DFT results

| Compound | Space group | System | Theory | Remark | Static dielectric constant | measured |
|---|---|---|---|---|---|---|
| Mg3ZnGe2O8 | R-3m | - | PBEsol | - | 10 | - |
| SrB<sub>2</sub>PtO<sub>6</sub> | R-3 | +3% biaxial strain in the (11-20) plane | PBEsol | - | 9 | - |
| MgSeO<sub>4</sub> | I-4 | -0.75% biaxial strain in the (001) plane | PBEsol | - | 4 | - |
| 2H-SiC | P6<sub>3</sub>mc | +4.5% shear strain between [11-20] and [1-100] | PBEsol | - | 11 | unstrained SiC (phase not stated, 6-layer polytype): static permittivity 9.7 (given for both 3C and 6H polytypes) |
| Mg3ZnSe4 | P-43m | - | PBEsol | - | 8 | - |
| Ba2Sr4ZrO8 | I4/mmm | - | r2SCAN+D3(BJ) | - | 19 | - |
| FrAu<sub>2</sub>CuSe<sub>2</sub> | C2/m | +2% uniaxial strain along [010], other dimensions held | PBEsol | - | 9 | - |
| PbZn3TeS3 | Pm | - | PBEsol | - | 13 | - |
| CaZrP<sub>2</sub>O<sub>8</sub> | C2/m | - | PBEsol | - | 16 | - |
| BaRaSe<sub>2</sub> | P4/mmm | 1 + 1 superlattice | GAM | - | 16 | - |
| chalcopyrite LiAlTe<sub>2</sub> | - | - | r2SCAN | - | 8 | - |
| MgCdGe<sub>2</sub>P<sub>4</sub> | I-4 | - | PBEsol | - | 13 | - |
| BaSr2Zn3O6 | C2 | at 1.5 GPa | r2SCAN | - | 12 | - |
| Li<sub>2</sub>HgGeS<sub>2</sub>Se<sub>2</sub> | C2 | - | PBEsol | doubtful | 11 | - |
| monoclinic AlNbO<sub>4</sub> | - | +3% uniaxial strain along [010], other dimensions held | PBEsol | - | 16 | unstrained AlNbO4 (C2/m): static permittivity 12 (ceramic, at microwave frequency) |
| YAlO<sub>2</sub>S | P4mm | - | BLYP | - | 11 | - |
| SrSb<sub>2</sub>SnO<sub>6</sub> | R3 | +1.5% uniaxial strain along [0001] | PBEsol | - | 9 | - |
| ZnSiAs<sub>2</sub> | Pna2<sub>1</sub> | - | PBEsol | doubtful | 14 | - |
| LaYTa<sub>2</sub>O<sub>8</sub> | P2 | - | r2SCAN | - | 17 | - |
| AgInSO<sub>5</sub> | C2/c | - | r2SCAN | - | 12 | - |
| OsSi<sub>4</sub>P<sub>4</sub> | P1 | - | PBEsol | - | 19 | - |
| Na<sub>3</sub>AlAs<sub>2</sub> | Ibam | - | r2SCAN+D3(BJ)-ATM | - | 14 | - |
| NaBeBi | P6<sub>3</sub>/mmc | - | PBEsol | doubtful | 17 | - |
| BaAl<sub>2</sub>Se<sub>2</sub>Te<sub>2</sub> | Cccm | +1% uniaxial strain along [100] | r2SCAN | - | 9 | - |